DFT results

r2SCAN+rVV10 run on ZrO2:(Y,Nb) in the polar Pca2₁ phase, on 6.25% and 6.25% of cation sites respectively, biaxially strained (0%) (001) film, single Zr28Y2Nb2O64 SQS, coherent polarization reversal by exchange of the polar and nonpolar spacer layers (remark: not checked against measurements) finished: ferroelectric switching barrier = 33.0 meV per formula unit, energy difference between the reversed and initial states at fixed dopant positions = -1.6 meV per formula unit, spontaneous polarisation along c, taken as half the switched charge = 53.1 μC cm⁻²
HSE06 on r2SCAN+rVV10 geometries run on polar o-Hf0.5Zr0.5O2 with 6.25% of the cations replaced by Ge, (001) film, -1% biaxial strain, Hf15Zr15Ge2O64 SQS cell, homogeneous polarization switching via the tetragonal phase (remark: not checked against measurements) finished: ferroelectric switching barrier = 33.6 meV per formula unit
r2SCAN+rVV10 run on Pca2₁ Hf0.5Zr0.5O2 with 6.25% Sc on cation sites, compensated by vacancies on 1.56% of O sites, (111) film, -1% biaxial strain, Hf15Zr15Sc2O63 SQS cell, homogeneous polarization switching via the tetragonal phase (remark: not checked against measurements) finished: ferroelectric switching barrier = 47.3 meV per formula unit, energy difference between the reversed and initial states at fixed dopant positions = 5.5 meV per formula unit, spontaneous polarisation along c, taken as half the switched charge = 52.0 μC cm⁻², out-of-plane Ps = 30.6 μC cm⁻²
HSE06 on r2SCAN+rVV10 geometries run on Pca2₁ Hf0.5Zr0.5O2 with 6.25% Al on cation sites, compensated by vacancies on 1.56% of O sites, (111)-oriented film at +2% biaxial strain, single Hf15Zr15Al2O63 special quasirandom structure, lowest unconstrained polarization-switching path found for 32 formula units (remark: not checked against measurements) finished: ferroelectric switching barrier = 25.1 meV per formula unit
DFT (r2SCAN) run on polar orthorhombic (Pca21) HfO2 with Y on 6.25% of the cation sites and Ta on 6.25% of the cation sites, stress-free, one quasi-random Hf28Y2Ta2O64 cell, lowest unconstrained path found for polarization reversal in 32 formula units (remark: not checked against measurements) finished: ferroelectric switching barrier = 60.8 meV per formula unit
r2SCAN+rVV10 run on Pca2₁ Hf0.5Zr0.5O2 with 9.38% Pb on cation sites, compensated by vacancies on 4.69% of O sites, unstressed, a single quasi-random Zr15Hf14Pb3O61 supercell, uniform P reversal in which polar and spacer layers trade places (remark: not checked against measurements) finished: ferroelectric switching barrier = 57.0 meV per formula unit, energy difference between the reversed and initial states at fixed dopant positions = 51.8 meV per formula unit, spontaneous polarisation along c, taken as half the switched charge = 41.6 μC cm⁻²
r2SCAN+rVV10 run on o-ZrO2 (Pca21) with 6.25 cation % Sr filled layer by layer into adjacent cation planes stacked along [001] and compensating vacancies at 3.12% of the O positions, uniform P → −P switching, polar ↔ spacer layer conversion, unstressed Zr30Sr2O62 cell (remark: not checked against measurements) finished: ferroelectric switching barrier = 70.9 meV per formula unit, energy difference between the reversed and initial states at fixed dopant positions = 55.9 meV per formula unit, spontaneous polarisation along c, taken as half the switched charge = 44.8 μC cm⁻²
r2SCAN+rVV10 run on Pca2₁ HfO2 with 3.12% Sr on cation sites, compensated by vacancies on 1.56% of O sites, (111)-oriented film at -2% epitaxial strain, biaxial, one Hf31SrO63 special quasirandom structure, uniform switching through the Pbcm phase, oxygen ions passing through the cation planes (remark: not checked against measurements) finished: ferroelectric switching barrier = 144.0 meV per formula unit, energy difference between the reversed and initial states at fixed dopant positions = -1.7 meV per formula unit, spontaneous polarisation along c, taken as half the switched charge = 63.8 μC cm⁻², out-of-plane Ps = 38.0 μC cm⁻²
DFT (r2SCAN) run on Hf0.5Zr0.5O2:(Sc,Ta) in the polar Pca2₁ phase, on 3.12% and 3.12% of cation sites respectively, unstressed, a single quasi-random Hf15Zr15ScTaO64 supercell, uniform P reversal in which polar and spacer layers trade places (remark: not checked against measurements; another path to the same state is lower) finished: ferroelectric switching barrier = 63.0 meV per formula unit
HSE06 on r2SCAN+rVV10 geometries run on polar orthorhombic (Pca21) ZrO2 with Nb on 3.12% of the cation sites and N on 1.56% of the anion sites, stress-free, one quasi-random Zr31NbO63N cell, uniform polarization reversal with oxygen crossing the cation planes, through Pbcm (remark: not checked against measurements) finished: ferroelectric switching barrier = 160.2 meV per formula unit
DFT (r2SCAN) run on polar o-ZrO2 with 9.38% of the cations replaced by Ce, zero pressure, single Zr29Ce3O64 SQS realization, uniform (no nucleation or domain walls) switching via Pbcm with through-plane O displacement past the cations (remark: not checked against measurements) finished: ferroelectric switching barrier = 142.1 meV per formula unit, energy difference between the reversed and initial states at fixed dopant positions = -0.2 meV per formula unit, spontaneous polarisation along c, taken as half the switched charge = 71.1 μC cm⁻²
HSE06 on r2SCAN+rVV10 geometries run on polar orthorhombic (Pca21) ZrO2 with B on 6.25% of the cation sites and compensating vacancies on 1.56% of the O sites, stress-free, one quasi-random Zr30B2O63 cell, lowest unconstrained path found for polarization reversal in 32 formula units (remark: not checked against measurements; the saddle is unconfirmed) finished: ferroelectric switching barrier = 64.2 meV per formula unit
r2SCAN+rVV10 run on Al–Ce co-doped polar o-phase HfO2 (Pca2_1) with Al on 12.5% and Ce on 6.25% of cation sites, compensated by vacancies on 3.12% of O sites, zero pressure, single Hf26Al4Ce2O62 SQS realization, uniform (no nucleation or domain walls) switching via Pbcm with through-plane O displacement past the cations (remark: not checked against measurements) finished: ferroelectric switching barrier = 174.8 meV per formula unit, energy difference between the reversed and initial states at fixed dopant positions = 7.9 meV per formula unit, spontaneous polarisation along c, taken as half the switched charge = 81.1 μC cm⁻²
r2SCAN+rVV10 run on HfO2:(Al,Nb) in the polar Pca2₁ phase, on 3.12% and 3.12% of cation sites respectively, zero stress, single Hf30AlNbO64 SQS, homogeneous polarization switching via the tetragonal phase (remark: not checked against measurements; the tetragonal structure is distorted) finished: ferroelectric switching barrier = 64.6 meV per formula unit, energy difference between the reversed and initial states at fixed dopant positions = -0.7 meV per formula unit, spontaneous polarisation along c, taken as half the switched charge = 52.0 μC cm⁻²
DFT (LDA) run on wz-GaN:Zn,Mo with 12.5% Zn and 4.17% Mo as percentages of all cation sites, zero stress, single Ga40Zn6Mo2N48 SQS, lowest-energy unconstrained switching path found, 48 f.u. reversed (remark: not checked against measurements) finished: ferroelectric switching barrier = 101.9 meV per formula unit
r2SCAN+rVV10 run on Pca2₁ ZrO2 with 6.25% Y on cation sites, compensated by vacancies on 1.56% of O sites, biaxially strained (+2%) (111) film, single Zr30Y2O63 SQS, coherent polarization reversal by exchange of the polar and nonpolar spacer layers (remark: not checked against measurements) finished: ferroelectric switching barrier = 15.9 meV per formula unit, energy difference between the reversed and initial states at fixed dopant positions = 10.0 meV per formula unit, spontaneous polarisation along c, taken as half the switched charge = 40.3 μC cm⁻², out-of-plane Ps = 22.9 μC cm⁻²
r2SCAN+rVV10 run on Ga–Sc co-doped polar o-phase Hf0.5Zr0.5O2 (Pca2_1) with Ga on 6.25% and Sc on 6.25% of cation sites, compensated by vacancies on 3.12% of O sites, zero pressure, single Hf14Zr14Ga2Sc2O62 SQS realization, uniform (no nucleation or domain walls) switching via Pbcm with through-plane O displacement past the cations (remark: not checked against measurements; a more distorted form of the stress-free polar phase is lower; includes an atom's hop to another site) finished: ferroelectric switching barrier = 136.9 meV per formula unit, energy difference between the reversed and initial states at fixed dopant positions = 8.8 meV per formula unit, spontaneous polarisation along c, taken as half the switched charge = 73.6 μC cm⁻²
DFT (r2SCAN) run on wz-GaN:Mg,Si with 12.5% Mg and 12.5% Si as percentages of all cation sites, fully relaxed, one Ga36Mg6Si6N48 SQS, uniform switching through the layered hexagonal (P6_3/mmc) structure (remark: not checked against measurements) finished: ferroelectric switching barrier = 432.4 meV per formula unit, energy difference between the reversed and initial states at fixed dopant positions = 1.7 meV per formula unit, spontaneous polarisation along c, taken as half the switched charge = 134.1 μC cm⁻²
DFT (r2SCAN) run on polar o-HfO2 with 6.25% of the cations replaced by Ti, biaxially strained (-1%) (111) film, single Hf30Ti2O64 SQS, coherent polarization reversal by exchange of the polar and nonpolar spacer layers (remark: not checked against measurements) finished: ferroelectric switching barrier = 55.7 meV per formula unit, energy difference between the reversed and initial states at fixed dopant positions = 0.0 meV per formula unit, spontaneous polarisation along c, taken as half the switched charge = 54.4 μC cm⁻²
DFT-PBEsol run on La–Ga co-doped polar o-phase ZrO2 (Pca2_1) with La on 3.12% and Ga on 3.12% of cation sites, compensated by vacancies on 1.56% of O sites, zero stress, single Zr30LaGaO63 SQS, lowest-energy unconstrained switching path found, 32 f.u. reversed (remark: not checked against measurements) finished: ferroelectric switching barrier = 20.4 meV per formula unit
r2SCAN+rVV10 run on Pca2₁ ZrO2 with 3.12% Mg on cation sites, compensated by vacancies on 1.56% of O sites, zero stress, single Zr31MgO63 SQS, lowest-energy unconstrained switching path found, 32 f.u. reversed (remark: not checked against measurements) finished: ferroelectric switching barrier = 28.3 meV per formula unit
DFT (r2SCAN) run on Pca2₁ HfO2 with 3.12% Ba on cation sites, compensated by vacancies on 1.56% of O sites, (111)-oriented film at -1% epitaxial strain, biaxial, one Hf31BaO63 special quasirandom structure, uniform switching through the Pbcm phase, oxygen ions passing through the cation planes (remark: not checked against measurements) finished: ferroelectric switching barrier = 163.2 meV per formula unit, energy difference between the reversed and initial states at fixed dopant positions = -2.3 meV per formula unit, spontaneous polarisation along c, taken as half the switched charge = 65.1 μC cm⁻²
HSE06 on r2SCAN+rVV10 geometries run on Pca2₁ Hf0.5Zr0.5O2 with 6.25% Yb on cation sites, compensated by vacancies on 1.56% of O sites, zero pressure, single Hf15Zr15Yb2O63 SQS realization, uniform (no nucleation or domain walls) switching via Pbcm with through-plane O displacement past the cations (remark: not checked against measurements) finished: ferroelectric switching barrier = 180.1 meV per formula unit
HSE06 on r2SCAN+rVV10 geometries run on polar o-phase of ZrO2 (space group Pca2_1) doped with Mo at 6.25% of cation sites and charge-balanced by vacancies on 3.12% of cation sites, zero stress, single Zr29Mo2O64 SQS, lowest-energy unconstrained switching path found, 32 f.u. reversed (remark: not checked against measurements) finished: ferroelectric switching barrier = 11.8 meV per formula unit
DFT-PBEsol run on Pca2₁ HfO2 with 12.5% Er on cation sites, compensated by vacancies on 3.12% of O sites, zero stress, single Hf28Er4O62 SQS, lowest-energy unconstrained switching path found, 32 f.u. reversed (remark: not checked against measurements; its saddle is one of uniform reversal) finished: ferroelectric switching barrier = 33.2 meV per formula unit
DFT-PBEsol run on wurtzite AlN doped with 33.3% Lu on the cation sites, (0001)-oriented film at -2% biaxial strain, single Al32Lu16N48 special quasirandom structure, lowest unconstrained polarization-switching path found for 48 formula units (remark: not checked against measurements) finished: ferroelectric switching barrier = 51.9 meV per formula unit
DFT-PBEsol run on wurtzite-structure AlN with 18.8% cation-site occupancy by hafnium and 6.25% charge-compensating metal-site vacancies, zero stress, single Al36Hf9N48 SQS, lowest-energy unconstrained switching path found, 48 f.u. reversed (remark: not checked against measurements) finished: ferroelectric switching barrier = 52.4 meV per formula unit
DFT (LDA) run on Pca2₁ ZrO2 with 3.12% Sr on cation sites, compensated by vacancies on 1.56% of O sites, (001) film, 0% biaxial strain, Zr31SrO63 SQS cell, homogeneous polarization switching via the tetragonal phase (remark: not checked against measurements) finished: ferroelectric switching barrier = 35.1 meV per formula unit, energy difference between the reversed and initial states at fixed dopant positions = 23.5 meV per formula unit, spontaneous polarisation along c, taken as half the switched charge = 50.5 μC cm⁻²
DFT-PBEsol run on polar orthorhombic (Pca21) ZrO2 with uncompensated vacancies on 3.12% of the O sites, stress-free, Zr32O62 cell, lowest unconstrained path found for polarization reversal in 32 formula units (remark: not checked against measurements; a path that begins at a vacancy wasn't tried) finished: ferroelectric switching barrier = 43.8 meV per formula unit
r2SCAN+rVV10 run on Pca2₁ ZrO2 with 3.12% Ca on cation sites, compensated by vacancies on 1.56% of O sites, (111)-oriented film at -3% biaxial strain, single Zr31CaO63 special quasirandom structure, lowest unconstrained polarization-switching path found for 32 formula units (remark: not checked against measurements; the path passes a structure below both polar states) finished: ferroelectric switching barrier = 18.6 meV per formula unit
DFT-PBEsol run on Pca2₁ Hf0.5Zr0.5O2 with 6.25% Gd on cation sites, compensated by vacancies on 1.56% of O sites, zero stress, single Hf15Zr15Gd2O63 SQS, lowest-energy unconstrained switching path found, 32 f.u. reversed (remark: not checked against measurements) finished: ferroelectric switching barrier = 39.6 meV per formula unit
HSE06 on r2SCAN+rVV10 geometries run on wz-AlN:Zn,Ta with 33.3% Zn and 16.7% Ta as percentages of all cation sites, fully relaxed, one Al24Zn16Ta8N48 SQS, uniform switching through the layered hexagonal (P6_3/mmc) structure (remark: not checked against measurements) finished: ferroelectric switching barrier = 122.1 meV per formula unit